PBEsol on r2SCAN geometries run on tetragonal IrO₂ [P4₂/mnm], cobalt diffusion by exchange with a vacancy, substitutional on the Ir site, paired with V_Ir finished: magnetic moment of Co (at the transition state) = 0.34 μB
optB86b-vdW on r2SCAN geometries run on orthorhombic RhSi [Pnma], cobalt diffusion by exchange with a vacancy, replacing rhodium, paired with a rhodium vacancy, b the shortest and c the longest axis finished: magnetic moment of Co (in the lowest state) = 0.33 μB
r²SCAN run on cubic Ge [Fd3̄m], interstitial Co at the (111) extrinsic stacking fault, defect charge of +1 finished: magnetic moment of Co (on the lowest site in or beside the fault) = 1.76 μB, magnetic moment of Co (far from the fault) = 1.76 μB
LDA on rescaled PBEsol geometries run on Ru [P63/mmc], solute Co on the (0001) surface, unreconstructed, with the B step (close-packed, with a triangular microfacet), on the vicinal (01-19) surface with terraces 10.5 Å wide on average, between A and B steps in turn, one Co per 8.1 Å of step, with Co in place of a top-layer Ru atom in the terrace's middle finished: magnetic moment of Co = 0.6 μB